DFT results

Calculations on MnGeO (space group Imm2, orthorhombic) (at 300 kelvin) with r2SCAN yield a third- to second-order force ratio F_3/F_2 in percent at classical thermal displacements of 26, a four-phonon percentage of the total scattering rate of heat-carrying phonons of 11 and a percentage of lattice thermal conductivity from wave-like tunnelling of 12.

Calculations on p-type carriers in wurtz-stannite HgCu2SiS4 with HSE06 + spin-orbit coupling yield a Seebeck coefficient α for a doping density of 1e+18/cm³ at 300 K of 545 μV/K, a Seebeck coefficient α for a doping density of 1e+19/cm³ at 300 K of 351 μV/K, a Seebeck coefficient α for a doping density of 1e+20/cm³ at 300 K of 182 μV/K and a Seebeck coefficient α for a doping density of 1e+21/cm³ at 300 K of 68 μV/K.